DFT results

When Se1 Te7 V9 [No. 1] is calculated with MACE-MPA-0 (machine-learned potential) (remark: doubtful: the cells may differ in a second way, such as a distortion that only some of them made, so their differences needn't come from the stated change), the energy relative to the composition-weighted average of V9Se8 and V9Te8 in their P1 forms is 3.959 meV/atom.